Calculated properties

PBEsol gives SrTiO3 (perovskite, 8 f.u. cell, 4 Na in place of Sr, 4 Nb in place of Ti) (one quasi-random cell, stress-free, space group P1) (remark: not checked against measurements) a highest zone-center optical phonon (40-atom cell, no LO-TO splitting) of 873 cm-1.